According to scalar-relativistic MP2, a free pair of neutral neon and ruthenium atoms (lowest electronic state found, relative to the separate atoms) (remark: not checked against measurements) has an interatomic potential energy U(r) at r = 0.25 Å of 5123.9 eV, an interatomic potential energy U(r) at r = 0.3 Å of 3333.9 eV, an interatomic potential energy U(r) at r = 0.35 Å of 2281.1 eV, an interatomic potential energy U(r) at r = 0.4 Å of 1629.0 eV, an interatomic potential energy U(r) at r = 0.45 Å of 1194.6 eV and an interatomic potential energy U(r) at r = 0.5 Å of 877.8 eV.

At the scalar-relativistic ωB97M-V level, a free pair of neutral silver and tantalum atoms (lowest electronic state found, relative to the separate atoms) (remark: not checked against measurements; lacks spin-orbit coupling, which matters here) shows an interatomic potential energy U(r) at r = 1.8 Å of 6.713 eV, an interatomic potential energy U(r) at r = 2 Å of 2.306 eV, an interatomic potential energy U(r) at r = 2.2 Å of 0.168 eV and an interatomic potential energy U(r) at r = 2.4 Å of -0.771 eV.

According to scalar-relativistic CCSD(T), a free pair of neutral sulfur and potassium atoms (lowest electronic state found, relative to the separate atoms) (remark: not checked against measurements) has an interatomic potential energy U(r) at r = 1 Å of 84.07 eV, an interatomic potential energy U(r) at r = 1.1 Å of 53.90 eV, an interatomic potential energy U(r) at r = 1.2 Å of 35.17 eV, an interatomic potential energy U(r) at r = 1.3 Å of 23.53 eV, an interatomic potential energy U(r) at r = 1.4 Å of 16.23 eV and an interatomic potential energy U(r) at r = 1.5 Å of 11.47 eV.

At the scalar-relativistic PBE0 level, a free pair of neutral helium and rhodium atoms (lowest electronic state found, relative to the separate atoms) (remark: not checked against measurements) shows an interatomic potential energy U(r) at r = 2.2 Å of 0.218 eV, an interatomic potential energy U(r) at r = 2.4 Å of 0.140 eV, an interatomic potential energy U(r) at r = 2.6 Å of 0.088 eV and an interatomic potential energy U(r) at r = 2.8 Å of 0.054 eV.

At the scalar-relativistic ωB97M-V level, an isolated pair of neutral Ti and Pt atoms (lowest electronic state found, relative to the separate atoms) (remark: not checked against measurements) shows an interatomic potential energy U(r) at r = 0.7 Å of 697.6 eV, an interatomic potential energy U(r) at r = 0.8 Å of 400.2 eV and an interatomic potential energy U(r) at r = 0.9 Å of 236.2 eV.

At the scalar-relativistic r2SCAN level, a free pair of neutral rubidium and technetium atoms (lowest electronic state found, relative to the separate atoms) (remark: not checked against measurements) shows an interatomic potential energy U(r) at r = 0.3 Å of 9773.2 eV, an interatomic potential energy U(r) at r = 0.4 Å of 4635.8 eV, an interatomic potential energy U(r) at r = 0.45 Å of 3320.2 eV, an interatomic potential energy U(r) at r = 0.5 Å of 2367.2 eV, an interatomic potential energy U(r) at r = 0.6 Å of 1299.7 eV and an interatomic potential energy U(r) at r = 0.7 Å of 778.0 eV.

At the scalar-relativistic PBE0 level, a free pair of neutral barium and lanthanum atoms (lowest electronic state found, relative to the separate atoms) (remark: not checked against measurements) shows an interatomic potential energy U(r) at r = 0.8 Å of 794.6 eV, an interatomic potential energy U(r) at r = 0.9 Å of 509.5 eV, an interatomic potential energy U(r) at r = 1 Å of 340.1 eV, an interatomic potential energy U(r) at r = 1.1 Å of 235.8 eV, an interatomic potential energy U(r) at r = 1.2 Å of 167.5 eV and an interatomic potential energy U(r) at r = 1.3 Å of 120.1 eV.

At the scalar-relativistic LDA level, an isolated pair of neutral Al and La atoms (lowest electronic state found, relative to the separate atoms) (remark: not checked against measurements) shows an interatomic potential energy U(r) at r = 0.25 Å of 7704.7 eV, an interatomic potential energy U(r) at r = 0.3 Å of 5119.9 eV, an interatomic potential energy U(r) at r = 0.35 Å of 3496.3 eV, an interatomic potential energy U(r) at r = 0.4 Å of 2438.9 eV, an interatomic potential energy U(r) at r = 0.45 Å of 1756.2 eV and an interatomic potential energy U(r) at r = 0.5 Å of 1305.9 eV.

According to scalar-relativistic PBE0, an isolated pair of neutral Mg and Pb atoms (lowest electronic state found, relative to the separate atoms) (remark: not checked against measurements) has an interatomic potential energy U(r) at r = 0.25 Å of 9305.0 eV, an interatomic potential energy U(r) at r = 0.3 Å of 5985.2 eV, an interatomic potential energy U(r) at r = 0.35 Å of 4045.0 eV, an interatomic potential energy U(r) at r = 0.4 Å of 2833.7 eV, an interatomic potential energy U(r) at r = 0.45 Å of 2029.4 eV and an interatomic potential energy U(r) at r = 0.5 Å of 1478.4 eV.

According to scalar-relativistic r2SCAN, a free pair of neutral helium and chromium atoms (lowest electronic state found, relative to the separate atoms) (remark: not checked against measurements) has an interatomic potential energy U(r) at r = 0.6 Å of 75.97 eV, an interatomic potential energy U(r) at r = 0.7 Å of 47.88 eV, an interatomic potential energy U(r) at r = 0.8 Å of 30.71 eV, an interatomic potential energy U(r) at r = 0.9 Å of 19.78 eV, an interatomic potential energy U(r) at r = 1 Å of 12.76 eV and an interatomic potential energy U(r) at r = 1.1 Å of 8.326 eV.

At the scalar-relativistic ωB97M-V level, a free pair of neutral calcium and gallium atoms (lowest electronic state found, relative to the separate atoms) (remark: not checked against measurements) shows an interatomic potential energy U(r) at r = 1.8 Å of 5.711 eV, an interatomic potential energy U(r) at r = 2 Å of 2.883 eV, an interatomic potential energy U(r) at r = 2.2 Å of 1.366 eV, an interatomic potential energy U(r) at r = 2.4 Å of 0.626 eV and an interatomic potential energy U(r) at r = 2.6 Å of 0.124 eV.

At the scalar-relativistic r2SCAN level, a free pair of neutral arsenic and bismuth atoms (lowest electronic state found, relative to the separate atoms) (remark: not checked against measurements; lacks spin-orbit coupling, which matters here) shows an interatomic potential energy U(r) at r = 1.8 Å of 4.465 eV, an interatomic potential energy U(r) at r = 2 Å of -0.587 eV and an interatomic potential energy U(r) at r = 2.2 Å of -2.468 eV.